With DFT (r2SCAN), we obtain for B2 FeAl a unit-cell parameter a of 2.850 Å. Experiment gives it a = 2.903 Å (CsCl type).